Computed values

cubic Cs2NaNpF6 [No. 225]
functional: r²SCAN+U
net magnetic moment: 0.40 μB/atom

orthorhombic Ca2AgCoF8 [No. 65]
functional: r²SCAN+U
net magnetic moment: 0.33 μB/atom

Y5Rh2In [I4/mcm]
functional: DFT-r2SCAN
net magnetic moment: 0.08 μB/atom

orthorhombic PdGaF5 [No. 71]
functional: DFT-r2SCAN
net magnetic moment: 0.00 μB/atom

rhombohedral Mn4Co8Ga3Ge [No. 166]
functional: DFT-r2SCAN
net magnetic moment: 1.13 μB/atom

monoclinic TlNiNpS3 [No. 11]
functional: DFT-r2SCAN
net magnetic moment: 0.00 μB/atom

monoclinic YBi3Cr4O12 [No. 6]
functional: r²SCAN+U
net magnetic moment: 0.00 μB/atom

tetragonal HfTaCo2Ir2Zn2 [No. 115]
functional: DFT-r2SCAN
net magnetic moment: 0.00 μB/atom

rhombohedral V3Fe3Al2 [No. 160]
functional: DFT-r2SCAN
net magnetic moment: 0.37 μB/atom

cubic Cs4Pa3NpS12 [No. 229]
functional: r²SCAN+rVV10
net magnetic moment: 0.00 μB/atom

monoclinic CaMn6AlGe5 [No. 8]
functional: DFT-r2SCAN
net magnetic moment: 0.00 μB/atom

tetragonal CaTc2F11 [No. 140]
functional: DFT-r2SCAN
net magnetic moment: 0.36 μB/atom

orthorhombic MgCoPdO4 [No. 74]
functional: r²SCAN+U
net magnetic moment: 0.00 μB/atom

CsCoCrF6 [C2/m]
functional: r²SCAN+U
net magnetic moment: 0.00 μB/atom

tetragonal MnRh2Al3 [No. 123]
functional: DFT-r2SCAN
net magnetic moment: 0.44 μB/atom

rhombohedral Ba7Al(BO3)6 [No. 148]
functional: DFT-r2SCAN
net magnetic moment: 0.03 μB/atom

Na2RaCoV2O8 [P-3]
functional: r²SCAN+U
net magnetic moment: 0.21 μB/atom

monoclinic CsNaAgF6 [No. 5]
functional: DFT-r2SCAN
net magnetic moment: 0.11 μB/atom

tetragonal TaRu5Ga4 [No. 123]
functional: DFT-r2SCAN
net magnetic moment: 0.03 μB/atom

RhRuTaO6 [P42nm]
functional: DFT-r2SCAN
net magnetic moment: 0.00 μB/atom

cubic Cr4GeTe8 [No. 216]
functional: r²SCAN+rVV10
net magnetic moment: 0.87 μB/atom

monoclinic KTl3Np2Te6 [No. 12]
functional: r²SCAN+rVV10
net magnetic moment: 0.00 μB/atom

monoclinic Rb3CeAc2S6 [No. 12]
functional: r²SCAN+rVV10
net magnetic moment: 0.08 μB/atom

BaBeNpN3 [P-1]
functional: DFT-r2SCAN
net magnetic moment: 0.33 μB/atom